Computed values

| crystal | system | method | remark | result |
|---|---|---|---|---|
| amorphous In-Zn oxide (In:Zn = 1:3) | O atom (neighbours Zn at 2.00 Å (which has 5 O), In at 2.03 Å (5 O), In at 2.05 Å (4 O); 2.31 Å from the defect) at an O vacancy (charge +2; the missing O was bonded to 2 In and 2 Zn; nearest metals In at 2.1 Å, Zn at 2.6 Å, Zn at 2.6 Å, In at 2.7 Å and Zn at 3.2 Å) | r²SCAN | not checked against measurements; a learned potential made the glass; includes a lasting rearrangement of the glass; without the cell's charged background, about 0.2 eV higher per unit of positive charge; with the core hole its sign may differ | initial-state O 1s binding-energy shift (relative to its element's mean in the defect-free film) 0.46 eV; initial-state O 1s binding-energy shift (relative to the same atom without the defect) 0.44 eV |
| amorphous ternary oxide containing indium and zinc in a mole ratio of 2 to 1 | O atom (neighbours In at 2.13 Å (which has 4 O), In at 2.14 Å (5 O), In at 2.20 Å (6 O), In at 2.23 Å (6 O); 3.53 Å from the defect) at an O vacancy holding one H (charge 0; as H on metal; the missing O was bonded to 2 In and 1 Zn; nearest metals In at 2.0 Å, In at 2.0 Å, Zn at 3.0 Å, Zn at 3.3 Å and In at 3.7 Å) | HSE06 on r²SCAN geometries | not checked against measurements; a learned potential made the glass; it may ionize in a larger cell; this form is never the stable one in HSE06 | isotropic ¹⁷O hyperfine coupling -45.1 MHz; principal ¹⁷O hyperfine value (smallest in size) -34.7 MHz; principal ¹⁷O hyperfine value (middle in size) -34.9 MHz; principal ¹⁷O hyperfine value (largest in size) -65.6 MHz |